Simulation summary

optB88-vdW predicts that ordered Ta₀.₅Nb₀.₅Ru₃ (P4/mmm, tetragonal) (remark: doubtful: it includes the strain energy of another functional's geometry) has a ΔH_mix relative to NbRu₃ (Pm3̄m) and TaRu₃ (Pm3̄m) of -0.914 meV atom⁻¹.